DFT results

1. triclinic AuAlTe2 in P-1, No. 2: r²SCAN+rVV10 Bader volume averaged over Au sites 25.9 Å³, Bader volume averaged over Al sites 7.0 Å³, Bader volume averaged over Te sites 41.4 Å³
2. orthorhombic Sr4PtAg3 in Pmm2, No. 25: r2SCAN Bader volume averaged over Sr sites 22.3 Å³, Bader volume averaged over Pt sites 38.8 Å³, Bader volume averaged over Ag sites 37.6 Å³
3. orthorhombic ZrAgZn14 in Amm2, No. 38: r2SCAN Bader volume averaged over Zr sites 14.9 Å³, Bader volume averaged over Ag sites 18.5 Å³, Bader volume averaged over Zn sites 15.1 Å³
4. trigonal CsCaNpCl6 in P-31c, No. 163: r²SCAN+U Bader volume averaged over Cs sites 40.4 Å³, Bader volume averaged over Ca sites 13.2 Å³, Bader volume averaged over Np sites 21.6 Å³, Bader volume averaged over Cl sites 36.9 Å³